Computed values

According to HSE06, the (11-20) face of Ga2IrBa (R-3m, No. 166) (4.3 Å thick layer) has a calculated energy band gap of 0.0 eV. According to mBEEF, Al3Ir2Mn (P4/mmm, No. 123) has a calculated energy band gap of 0.0 eV. According to PBEsol, SnCoMn2 (F-43m, No. 216) (remark: doubtful) has a calculated energy band gap of 0.0 eV. According to HSE06, the (010) face of ordered Mg0.5Hg0.5S (Cm, No. 8) (5.7 Å thick layer) has a calculated energy band gap of 3.1 eV.